Simulation summary

[HSE06 ΔSCF on r2SCAN+rVV10 geometries] clean Ge(100)-p(2×2) with buckled dimers, surface Ge atom (bonded to 3 Ge, and to N of the adsorbate; 0.5 Å below the adsorbate-free surface's top heavy atom) beside the adsorbed product of the step ZrCp(NMe2)3 → Zr(C5H5)(NMe2)2* + NMe2*, θ = 0.78 nm⁻² (remark: its lab check passed, but had no case like this; a 3p hole stands in for the 3d one; the product may have lower forms): core-level Ge 3d5/2 binding energy (from the vacuum level of the adsorbate-free surface, calibrated to one measured line) = 34.20 eV, core-level Ge 3d5/2 binding-energy shift (relative to the substrate's own line) = 0.37 eV